First-principles data

Compound & Symmetry & Method & D(E$_{F}$) [per eV per atom] \\
\hline
Ba2Pd & R3m & r²SCAN+rVV10 & 0.43 \\
tetragonal Sr$_{2}$EuTl$_{3}$ & P4/mmm, no. 123 & r²SCAN & 0.58 \\